{"compound": "H-decorated P_Si near the (001) Si–Si4O5N2 interface", "system": "7.7 Å deep in Si, measured from interface 1", "method": "HISS", "remark": "one site in one model; not checked against measurements", "binding energy (positive if bound) relative to a free H atom (Fermi level at mid-gap of Si) [eV]": 1.03, "binding energy (positive if bound) relative to a free H atom (Fermi level at the CBM of Si) [eV]": 1.73}
{"compound": "an N dangling bond (backed by two Si) with added H near the interface of Si3N4 on the polar faces of GaN", "system": "1.8 Å into the amorphous Si3N4 from interface 2, the N face, (000-1), of GaN against Si3N4", "method": "HSE06", "remark": "one site in one model; a lower structure may be missing; not checked against measurements", "binding energy (positive if bound) relative to a free H atom (Fermi level at mid-gap of GaN) [eV]": 4.57, "binding energy (positive if bound) relative to a free H atom (Fermi level at the CBM of GaN) [eV]": 2.96}
{"compound": "V_S–H pair near the amorphous HfO2/1L MoS2 heterointerface", "system": "at a depth of 1.5 Å in single-layer MoS2 from interface 1", "method": "HSE06+D3(BJ)", "remark": "one site in one model; a nearby site is lower; a lower state of another sort isn't counted; a broken-symmetry spin state; the passivant doesn't stay bonded at the defect; its depth differs with its charge; not checked against measurements", "binding energy (positive if bound) relative to a free H atom (charge -1 before and after) [eV]": 3.35}
{"compound": "near-interfacial V_Al defect with one H atom added, a-Al2O3 on a-InGaZnO4", "system": "within non-crystalline Al2O3, 1.8 Å from interface no. 1", "method": "HSE06", "remark": "one site in one model; the passivant doesn't stay bonded at the defect; its depth differs with its charge; not checked against measurements", "binding energy (positive if bound) relative to a free H atom (charge 0 before and after) [eV]": 5.72, "binding energy (positive if bound) relative to a free H atom (Fermi level at the VBM of amorphous InGaZnO4) [eV]": 5.72}
{"compound": "C on Ga's site with added H near the interface of Al2O3 on GaN(0001)", "system": "Al2O3/GaN interface 1, gallium-polar (0001) orientation of the GaN, 1.3 Å into the GaN", "method": "HISS", "remark": "one site in one model; not checked against measurements", "binding energy (positive if bound) relative to a free H atom (charge 0 before and after) [eV]": 4.09, "binding energy (positive if bound) relative to a free H atom (charge -1 before and after) [eV]": 4.22}
{"compound": "C on O's site with added H near the interface of amorphous Al2O3 on β-Ga2O3(-201)", "system": "3.4 Å into the β-Ga2O3 from interface 1", "method": "HISS", "remark": "one site in one model; not checked against measurements", "binding energy (positive if bound) relative to a free H atom (charge +2 before and after) [eV]": 2.82, "binding energy (positive if bound) relative to a free H atom (charge +1 before and after) [eV]": 3.67, "binding energy (positive if bound) relative to a free H atom (charge 0 before and after) [eV]": 3.94, "binding energy (positive if bound) relative to a free H atom (charge -1 before and after) [eV]": 4.15, "binding energy (positive if bound) relative to a free H atom (Fermi level at the CBM of β-Ga2O3) [eV]": 3.79}
{"compound": "V_S–H pair near the amorphous SiO2/1L MoS2 heterointerface", "system": "at a depth of 1.5 Å in single-layer MoS2 from interface 1", "method": "r2SCAN+rVV10", "remark": "one site in one model; a broken-symmetry spin state; not checked against measurements", "binding energy (positive if bound) relative to a free H atom (charge -1 before and after) [eV]": 2.79, "binding energy (positive if bound) relative to a free H atom (Fermi level at the CBM of monolayer MoS2) [eV]": 2.79}
{"compound": "an O vacancy with added H near the interface of amorphous HfO2 on amorphous InGaZnO4", "system": "5.7 Å into the amorphous HfO2 from interface 1", "method": "HSE06", "remark": "one site in one model; a lower structure may be missing; not checked against measurements", "binding energy (positive if bound) relative to a free H atom (charge +2 before and after) [eV]": -0.16}